{"formula": "cubic LaPt4Ag", "sg": "F-43m", "case": "(1 0 0)-oriented surface", "xc": "r2SCAN", "workfunction [eV]": 4.65}
{"formula": "cubic CoAl2", "sg": "Fm-3m", "case": "(3 3 1)-oriented surface, nonmagnetic calculation", "xc": "PBEsol", "workfunction [eV]": 4.43}
{"formula": "monoclinic FeNiSi2", "sg": "P2_1", "case": "(1 0 0)-oriented surface", "xc": "r2SCAN", "workfunction [eV]": 4.72}
{"formula": "monoclinic Pr2BC2", "sg": "C2/m", "case": "(1 0 -3)-oriented surface", "xc": "r2SCAN", "workfunction [eV]": 3.17}
{"formula": "hexagonal Ba3C", "sg": "P6_3/mcm", "case": "(21-30)-oriented surface", "xc": "r2SCAN+D3", "workfunction [eV]": 2.27}
{"formula": "cubic Ti6PbTe", "sg": "Pm-3", "case": "(2 2 1)-oriented surface", "xc": "r2SCAN+rVV10", "workfunction [eV]": 3.76}
{"formula": "BaAg2P4", "sg": "Fddd", "case": "(110) surface", "xc": "r2SCAN+rVV10", "workfunction [eV]": 4.21}
{"formula": "hexagonal KAg3Au2", "sg": "P6/mmm", "case": "(20-21)-oriented surface", "xc": "r2SCAN", "workfunction [eV]": 3.52}
{"formula": "cubic NiS", "sg": "Fm-3m", "case": "(1 1 0)-oriented surface, nonmagnetic calculation", "xc": "r2SCAN", "workfunction [eV]": 4.84}
{"formula": "orthorhombic YGaAlSi", "sg": "Cmcm", "case": "(1 3 1)-oriented surface", "xc": "r2SCAN", "workfunction [eV]": 4.04}
{"formula": "Li2CoSi3", "sg": "P63/mmc", "case": "(21-30) surface, no spin", "xc": "r2SCAN", "workfunction [eV]": 4.17}
{"formula": "rhombohedral Li4ZnGa2", "sg": "R-3m", "case": "(11-20)-oriented surface", "xc": "r2SCAN", "workfunction [eV]": 3.83}
{"formula": "hexagonal ScBeSi", "sg": "P6_3/mmc", "case": "(10-13)-oriented surface", "xc": "r2SCAN+rVV10", "workfunction [eV]": 3.97}
{"formula": "inverse perovskite Sc3AlN", "case": "(2 1 0)-oriented surface", "xc": "r2SCAN", "workfunction [eV]": 3.28}
{"formula": "monoclinic Ca2Pd2Sn", "sg": "C2/c", "case": "(1 1 -1)-oriented surface", "xc": "r2SCAN", "workfunction [eV]": 3.32}
{"formula": "rhombohedral Ca2Pt3In", "sg": "R-3m", "case": "(10-11)-oriented surface", "xc": "PBEsol", "workfunction [eV]": 3.12}
{"formula": "rock-salt InAs", "sg": "Fm-3m", "case": "(100) surface", "xc": "r2SCAN", "workfunction [eV]": 4.70, "expt.": "InAs (zincblende, F-43m): work function 4.55 eV"}
{"formula": "monoclinic NbO2", "sg": "P2_1/c", "case": "(0 1 1)-oriented surface", "xc": "r2SCAN+rVV10", "workfunction [eV]": 3.69}
{"formula": "orthorhombic Sc6Ag5", "sg": "Immm", "case": "(0 0 1)-oriented surface", "xc": "r2SCAN", "workfunction [eV]": 3.11}
{"formula": "CaIr2P2", "sg": "I4/mmm", "case": "(105) surface", "xc": "r2SCAN", "workfunction [eV]": 3.61}
{"formula": "orthorhombic LiCuSi", "sg": "Pnma", "case": "(2 1 0)-oriented surface", "xc": "r2SCAN", "workfunction [eV]": 3.01}
{"formula": "orthorhombic Y5In2O2", "sg": "Imma", "case": "(0 1 1)-oriented surface", "xc": "r2SCAN", "workfunction [eV]": 3.28}
{"formula": "tetragonal TaMo", "sg": "P4/nmm", "case": "(1 1 0)-oriented surface", "xc": "r2SCAN", "workfunction [eV]": 4.65}
{"formula": "tetragonal PaSn4", "sg": "P4/mmm", "case": "(0 0 1)-oriented surface", "xc": "PBEsol", "workfunction [eV]": 4.44}
{"formula": "tetragonal Ta2NbVIr4Ge4", "sg": "I-42m", "case": "(1 0 3)-oriented surface", "xc": "r2SCAN", "workfunction [eV]": 4.52}
{"formula": "tetragonal MgIrH2", "sg": "P4/mmm", "case": "(1 0 1)-oriented surface", "xc": "PBEsol", "workfunction [eV]": 4.41}
{"formula": "tetragonal Y2BC2", "sg": "I4/mmm", "case": "(2 1 1)-oriented surface", "xc": "PBEsol", "workfunction [eV]": 2.68}
{"formula": "rhombohedral Ti2WRe5", "sg": "R-3m", "case": "(01-12)-oriented surface", "xc": "r2SCAN", "workfunction [eV]": 3.81}
{"formula": "rhombohedral Ca2Pd3Zn", "sg": "R-3m", "case": "(01-12)-oriented surface", "xc": "r2SCAN", "workfunction [eV]": 3.28}
{"formula": "rhombohedral Hf2CN", "sg": "R-3m", "case": "(10-14)-oriented surface", "xc": "r2SCAN", "workfunction [eV]": 2.67}
{"formula": "orthorhombic Na4F", "sg": "Cmcm", "case": "(0 1 0)-oriented surface", "xc": "r2SCAN", "workfunction [eV]": 1.74}
{"formula": "LaS", "sg": "P63/mmc", "case": "(20-21) surface", "xc": "r2SCAN", "workfunction [eV]": 2.99, "expt.": "LaS (phase not stated): work function 4.15 eV (1700 K, thermionic emission)"}